DFT results

We ran the bands' velocities (r2SCAN, with PBEsol's spin-orbit correction) on Ti2SnB in P63/mmc (spin-orbit: if heavy) and found that its plasma energy ħω_p (r2SCAN) is 3.92 eV.